crystal, case, functional, remark, result
ZnO in the B4 (wurtzite) structure, "(0001) film, equibiaxial strain -3% (tensile positive)", DFT (LDA), the same calculation in HSE06 missed its lab check, calculated band gap 0.77 eV
gas-phase DEA reaction e⁻ + AsO → As⁻ + O, -, ωB97M-V//ωB97X-D3(BJ), not checked against measurements, thermochemical threshold energy at 0 K 4.06 eV